Calculations on the reaction WF5* → WF4* + F* (further dissociation; following WF6 → WF5* + F*; the grafted W is bonded to four Ta of the surface) on bare Ta(110) (1.23 nm² cell) with transition-state theory on RPBE//r²SCAN+rVV10 (remark: not checked against measurements; its electronic state is in doubt; the starting surface has a lower form) yield a base-10 logarithm of the barrier-crossing rate constant in s⁻¹ at 100 °C of 4.9, a base-10 logarithm of the barrier-crossing rate constant in s⁻¹ at 200 °C of 6.4, a base-10 logarithm of the barrier-crossing rate constant in s⁻¹ at 300 °C of 7.3 and a base-10 logarithm of the barrier-crossing rate constant in s⁻¹ at 400 °C of 8.0.
Calculations on the third transition state for cleavage of the Si–N bond in the SiCN cluster model SiF3-N(CH3)SiH3 by HF2⁻ in aqueous solution (3 further explicit waters, etchant at 1 mol/L, associative path; at this point: Si-O forms) with B3LYP-D4/C-PCM yield a Si–N distance to the leaving group of 1.932 angstrom, an imaginary-mode frequency νi (magnitude) of 84 cm^-1, a length of the forming Si–O bond of 3.105 angstrom and an angle between the forming bond and the leaving-group bond of 85 °.
Calculations on a mercury atom occupying a titanium lattice site in rutile (titania) (charge -1, spin 1/2, about Ci symmetry, nucleus: Ti with 6 O at 1.83 to 2.00 Å, 3.0 Å from the atom with the most spin, mean of 2 alike) with DD-PBE0 on HSE06 geometries (remark: this charge is never the stable one) yield an isotropic part of the ⁴⁷Ti hyperfine tensor of 0.90 MHz, an A_dip(⁴⁷Ti) (A∥ = A_iso + 2A_dip) of -0.12 MHz, a ⁴⁷Ti quadrupolar coupling constant of 29.2 MHz and a local spin population from Voronoi analysis of -0.009 electrons.
Calculations on a zirconium atom occupying an indium lattice site in wurtzite indium(III) nitride [P6_3mc, #186] (direction-averaged, q = +1, n_def = 1e20 cm⁻³, carrier-phonon scattering not included) with HSE06 (partly with r²SCAN force constants) + T-matrix and Boltzmann transport (remark: the same calculation in r2SCAN missed its lab check on dopants that give free carriers; the defect's scattering is probably a little low) yield a κL at 200 K of 144 W/m·K, a κL at 400 K of 67.6 W/m·K and a κL at 600 K of 44.0 W/m·K.
With r²SCAN on r²SCAN+rVV10 geometries, we obtain for a surface O atom (bonded to Si, and to Hf of the adsorbate; 0.3 Å below the adsorbate-free surface's top heavy atom) beside the adsorbed product of the step O-Hf(NEt2)3* + H → O-Hf(NEt2)2* + HNEt2 (earlier: Hf(NEt2)4 binds at O-H and loses NEt2 as HNEt2) on low-cristobalite SiO2 (101) facet terminated by single silanols at 4.9/nm² (adsorbed at a surface density of 0.61 × 10¹⁴ per cm²) (remark: the product may have lower forms) a Bader charge on O in the ground state of -1.49 e and a net Bader charge of the core-ionized oxygen atom, core-hole charge included of -0.85 e.
With PBEsol ΔSCF on r²SCAN+rVV10 geometries, we obtain for a surface F atom (bonded to Hf, and to Ta of the adsorbate; 2.0 Å below the adsorbate-free surface's top heavy atom) beside intact adsorbed TaCl5 on non-crystalline HfO2 carrying 6.7 fluorine atoms per nm² of surface (adsorbed at a surface density of 0.84 × 10¹⁴ per cm²) (remark: its lab check passed, but had no case like this; one small patch, and a learned potential made the glass; the surface is metastable, as it has a lower form) a F 1s binding energy (referenced to the vacuum level of the adsorbate-free surface, calibrated to one measured line) of 691.83 eV.
With PW6B95-D3(BJ)//ωB97X-D3(BJ), we obtain for the product complex of the vapor-phase ligand redistribution ReF6 + TiCl4 → ReClF5 + TiCl3F (multiplicity: doublet) (remark: not checked against measurements; strong spin-orbit coupling is left out) an enthalpy minus the summed enthalpies of the isolated reactants, all at 298 K of -31.2 kJ/mol.
Calculations on the reaction Ni(PF3)4* → Ni(PF3)3* + PF3* on the Al/Ni termination of NiAl(110) precovered by PF3 at 1.8 per nm² (in-plane cell area 1.64 nm²) with r²SCAN+rVV10//rev-vdW-DF2 (remark: the same calculation in rev-vdW-DF2 missed its lab check on clean surfaces' barriers) yield a forward activation barrier from the adsorbed reactant of 1.56 eV, a TS energy vs. gas-phase reactant of 0.89 eV and a change in transition-state energy from the clean surface, with both energies relative to the gas of -0.11 eV.
With HSE06 on r²SCAN geometries, we obtain for an O atom (bonded to 3 Ga; 2.86 Å from the defect) at an O vacancy (charge +2; the missing O was bonded to 1 In and 2 Ga; nearest metals In at 2.3 Å, Ga at 2.5 Å, Ga at 2.9 Å, Ga at 3.1 Å and Ga at 3.3 Å) in amorphous In-Ga oxide (In:Ga = 1:5) (remark: such values missed their lab check; a learned potential made the glass; includes a lasting rearrangement of the glass) a nuclear quadrupole coupling constant C_Q of ¹⁷O of 4.33 MHz.
With ωB97M-V//ωB97X-D3(BJ), we obtain for the gas-phase abstraction Cu(Me-amd) + NH2 → Cu(CH3NC(CH3)NCH2) + NH3 (Me-amd: N,N'-dimethylacetamidinate) (remark: this method missed its lab check on activation energies; the saddle lies below the separated products) an enthalpic barrier at 298 K from infinitely separated reactants along the doublet reaction path of -115.8 kJ/mol.
Calculations on an O atom (bonded to 1 In, 1 Ga and 1 Zn; 3.11 Å from the defect) at an O vacancy holding one H (charge +1; as H on metal; the missing O was bonded to 2 In, 1 Ga and 1 Zn; nearest metals Ga at 2.1 Å, In at 2.2 Å, Zn at 2.3 Å, In at 2.9 Å and Ga at 3.5 Å) in amorphous In-Ga-Zn-O (In:Ga:Zn = 2:3:1) with LAK on r²SCAN geometries (remark: such values missed their lab check; a learned potential made the glass) yield a nuclear quadrupole coupling constant C_Q of ¹⁷O of 4.34 MHz.
With DFT (r2SCAN), we obtain for V_As near the Al0.25Ga0.75As/GaAs(001) interface, with the Al0.25Ga0.75As pseudomorphic (7.8 Å into the Al0.25Ga0.75As from interface 2, at a site bonded to 1 Al + 3 Ga, Fermi level at the VBM of GaAs, against grey As) (remark: one site in one model; not checked against measurements) a ΔEf, charge state +3 of 4.13 eV, a ΔEf, charge state +2 of 3.90 eV, a ΔEf, charge state +1 of 3.43 eV, a ΔEf, charge state 0 of 3.83 eV and a ΔEf, charge state -1 of 4.24 eV.
With DD-r²SCAN, we obtain for Sn on In's site next to a vacancy of In in bixbyite In2O3 [Ia-3] (on the In site with 6 O neighbours at a mean 2.18 Å and the In site with 6 O neighbours at a mean 2.19 Å, net spin 1 μB at charge -1 and 0 μB at charge -2, in a metastable form at charge -2) (remark: one charge is never the lowest (negative U)) an offset ΔQ of the potential energy curve minima for charge states -1 and -2 of 2.67 amu^½ Å and a ΔR_max between charge states -1 and -2 of 0.12 angstrom.
Calculations on [Sn(NO3)2(H2O)2](aq) (roughly pentagonal pyramidal, singlet, ligand bound by 4 O; ligand, in any protonation state: nitrate) with B3LYP-D4/C-PCM with 12 explicit outer waters yield a Sn–O(ligand) distance (mean) of 2.599 angstrom, an average Sn–OH₂ bond length of 2.478 angstrom, a number of H-bonds donated to outer-shell waters of 4 and a number of HOH···solute hydrogen bonds from the outer waters of 5.
Calculations on a silver atom occupying a niobium lattice site in ferroelectric LN with DFT (r2SCAN) yield a Bader charge on Ag for defect charge state q = +6 of 1.39 e, a Bader charge on Ag for defect charge state q = +4 of 1.37 e, a Bader charge on Ag for defect charge state q = +3 of 1.38 e, a Bader charge on Ag for defect charge state q = 0 of 1.59 e, a Bader charge on Ag for defect charge state q = -1 of 1.46 e and a Bader charge on Ag for defect charge state q = -3 of 1.10 e.
Calculations on gaseous LaCl3(CO) (name: carbonyltrichlorolanthanum) with ωB97M-V//ωB97X-D3(BJ) yield a cation energy change on optimisation from the neutral molecule's geometry of -1.13 eV and a ΔE for anion relaxation from the neutral equilibrium structure of -1.11 eV.
With HSE06 + one-dimensional multiphonon theory, we obtain for a vacant oxygen site in θ-aluminum oxide (O site type: 3 × Al at mean 1.83 Å, spin polarization 0 μB at q = +2 and 1 μB at q = +1) (remark: one charge is never the lowest (negative U); one vibration describes it poorly; from an extrapolated curve; near or past the s-wave limit, so it only shows fast capture; depends on where the coupling is taken; such values missed their lab check badly, and real capture can be far faster) a direct nonradiative multiphonon electron capture cross section at T = 300 K, initial charge state +2 of 1.8e-13 cm², a direct nonradiative multiphonon electron capture cross section at T = 150 K, initial charge state +2 of 3e-13 cm², a direct nonradiative multiphonon electron capture cross section at T = 450 K, initial charge state +2 of 1.6e-13 cm², a nonradiative electron capture coefficient at 300 K, direct multiphonon emission, for a center initially in charge state +2 of 3.3e-06 cm³/s and an Ea of the electron capture cross section around 300 K, defect initially in charge state +2 of -0.01 eV.
With r²SCAN on r²SCAN+rVV10 geometries, we obtain for a B atom (in BH2; bonded to 2 H, and to 3 Cu of the surface) of the adsorbed product of the step BH3 → BH2* + H* on bare Cu(111) (coverage 1.14 per nm²) (remark: the product may have lower forms) a Bader charge on B in the ground state of 0.91 e, a net Bader charge of the core-ionized boron atom, core-hole charge included of -0.57 e and a ΔN_Bader of the adsorbate (core-hole state minus ground state, overestimates charge transfer) of 1.33.
With LAK with a full core hole on r²SCAN geometries, we obtain for a hydroxyl's O at interstitial H (charge +1) in amorphous In-Ga-Zn-O (In:Ga:Zn = 5:1:3) (remark: such values missed their lab check; a learned potential made the glass; some sites aren't minima in HSE06; some sites include a lasting rearrangement of the glass) an O K-edge absorption centroid shift relative to the same atom without the defect, averaged over 25 sites of 1.06 eV, a shift of the intensity-weighted mean energy of the oxygen K-edge absorption from the same atom's defect-free value, minimum over 25 sites of 0.31 eV, an O K-edge XANES centroid shift vs. the same atom without the defect (max of 25 sites) of 1.51 eV, an O K-edge NEXAFS centroid shift scatter (1σ, N = 25 sites) of 0.26 eV, a site-averaged oxygen K-edge X-ray absorption centroid shift (8 sites bonded to 2 indium and 1 zinc atoms, each referenced to the same atom without the defect) of 0.83 eV and a per-atom defect-induced shift of the O K-edge centroid, averaged over the 7 O sites coordinated by 3 In of 1.19 eV.
Calculations on the manganese interstitial in 1T-hafnium disulphide with r²SCAN+rVV10 yield a Bader charge on Mn for defect charge state q = +2 of 1.32 e and a Bader charge on Mn for defect charge state q = +1 of 1.21 e.
Calculations on gaseous GaH(NMe2) (name: (dimethylamido)hydridogallium) with G0W0@ωB97X-D3(BJ)//ωB97X-D3(BJ) (remark: not checked against measurements) yield an ionization energy of occupied level 7, counted from the highest, degenerate levels grouped of 13.9 eV, an ionization energy of occupied level 8, counted from the highest, degenerate levels grouped of 13.9 eV, an ionization energy of occupied level 9, counted from the highest, degenerate levels grouped of 15.1 eV, an ionization energy of occupied level 10, counted from the highest, degenerate levels grouped of 15.5 eV, an ionization energy of occupied level 11, counted from the highest, degenerate levels grouped of 16.3 eV and an ionization energy of occupied level 12, counted from the highest, degenerate levels grouped of 20.1 eV.
With RPBE//rev-vdW-DF2, we obtain for the reaction hfac* → CHC(CF3)O* + CF3CO* on Rh(100) (hfac: hexafluoroacetylacetonate) (remark: not checked against measurements) a reaction energy at infinite separation of the adsorbed species of -0.50 eV.
With DFT (r2SCAN), we obtain for the bcc Mo Σ19 (116)[1-10] symmetric tilt grain boundary containing Bi (solute concentration at the boundary of 1 atom/0.61 nm²) (remark: not checked against measurements) a solute energy at the fracture surface, left in place after cleavage, relative to substitutional solution in bulk Mo (negative = segregates) of -3.86 eV.
Calculations on a Ga atom (bonded to 4 O; 2.40 Å from the defect) at interstitial H (charge -1; as a hydroxyl; nearest metals Zn at 2.4 Å, Ga at 2.4 Å, Ga at 2.4 Å, Ga at 2.5 Å and Ga at 2.7 Å) in amorphous In-Ga-Zn-O (In:Ga:Zn = 1:4:1) with DFT (r2SCAN) (remark: such values missed their lab check; a learned potential made the glass; metals trap two of the electrons, and in HSE06 such forms are almost never as stable as charge +1; includes a lasting rearrangement of the glass) yield a C_Q(⁷¹Ga) of -25.1 MHz and a quadrupolar asymmetry parameter ηQ of 0.82.
Calculations on the germanium–vacancy pair in cubic diamond (carbon) (charge +1, spin 1/2, about C2h symmetry, nucleus: C with 3 C at 1.51 to 1.52 Å and 1 Ge at 2.04 Å, 2.76 Å from the atom with the most spin, mean of 4 alike) with r²SCAN on HSE06 geometries (remark: in a test radical the isotropic part was over 25% off the all-electron value) yield a ¹³C Fermi contact term a of 27.6 MHz and a dipolar part of the ¹³C hyperfine interaction, (A∥ − A_iso)/2 of 8.70 MHz.
Calculations on the removal of one surface atom as Pd(g) on initially bare Pd(111), after adsorbing 11.4 Cl per nm² (0.79 nm² cell) with r²SCAN+rVV10 (remark: not checked against measurements; a rebuilt layer, which a real surface needn't reach; an upper bound; its electronic state is in doubt; r2SCAN+rVV10's magnetism here may be an artefact) yield a minimum removal energy over the sites sampled, any ligands coming from the surface of 4.71 eV.
Calculations on the abstraction GeCl2(g) + GeH3(g) → GeCl(g) + GeH3Cl(g) with ωB97M-V//ωB97X-D3(BJ) yield a ΔH of reaction at 298 K of -2.4 kJ/mol, a free enthalpy of reaction ΔrG at 100 °C and 1 bar of 3.4 kJ/mol, a free enthalpy of reaction ΔrG at 200 °C and 1 bar of 5.0 kJ/mol, a free enthalpy of reaction ΔrG at 300 °C and 1 bar of 6.6 kJ/mol and a free enthalpy of reaction ΔrG at 400 °C and 1 bar of 8.2 kJ/mol.
Calculations on V_N near the Al0.5Ga0.5N/GaN(0001) interface, with the Al0.5Ga0.5N pseudomorphic (3.6-Å depth in GaN relative to interface 2, (000-1) (N-polar) GaN face adjoining Al0.5Ga0.5N, bonded to 4 Ga atoms) with hybrid DFT (HSE06) (remark: one site in one model; a metastable level; this method missed its lab check) yield a Franck–Condon (vertical) charge transition level, +3 → +2, above the GaN valence band edge of 1.51 eV, a reorganization energy in the final charge state, q = +3 → +2 of 0.97 eV, a Franck–Condon (vertical) charge transition level, +2 → +3, above the GaN valence band edge of -0.35 eV, a reorganization energy in the final charge state, q = +2 → +3 of 0.90 eV and a total mass-weighted displacement, +3/+2 of 4.0 amu^½ Å.
Calculations on an osmium atom occupying a titanium lattice site in tetragonal STO (charge +2, spin 1, about C1 symmetry, nucleus: Sr with 12 O at 2.66 to 2.88 Å, 3.42 Å from the atom with the most spin, mean of 2 alike) with PBEsol on HSE06 geometries (remark: some of the distortion may be the host's own) yield a ⁸⁷Sr quadrupole coupling e²Qq/h of 10.2 MHz and a local spin population from Voronoi analysis of 0.003 electrons.
With DFT-PBEsol, we obtain for perovskite BaZrO3 with 1 In and 1 Ta both substituting for Zr per 8 formula units (minimum-energy arrangement found, unstressed, SG P-1, axes of the pseudocubic cell labeled a ≤ b ≤ c, single domain, T = 0 K, fixed strain) (remark: the same calculation in r2SCAN+rVV10 missed its lab check; its symmetry isn't settled) a lowest principal static dielectric constant of 49.8, a median eigenvalue of the static permittivity tensor εs of 57.7 and a static dielectric constant εs (largest principal component) of 63.9.
With hybrid DFT (HSE06), we obtain for a near-interface V_O–H defect in the m-HfO2(001)/a-SiO2 stack (in the amorphous SiO2, 2.0 Å away from interface 1) (remark: one site in one model; this method missed its lab check) an isotropic Si-29 hyperfine coupling constant of the atom with the largest spin density, charge state 0 of -1265.8 MHz.
Calculations on wurtzite AlN alloyed with Y at 33.3% of the cation sites ((0001) film, +1% biaxial strain, Al32Y16N48 SQS cell, homogeneous polarization switching via the h-BN-like structure) with r²SCAN+rVV10 (remark: this method missed its lab check; real films switch at far lower fields) yield a theoretical intrinsic coercivity from the steepest slope of the polarization-reversal path, forward of 26.6 MV/cm and an intrinsic coercive field from the maximum slope of the switching path, backward of 26.9 MV/cm.